DFT results

HSE03 run on TaMoGe₂Si₂ in Amm2 finished: calculated electronic band gap = 0.00 eV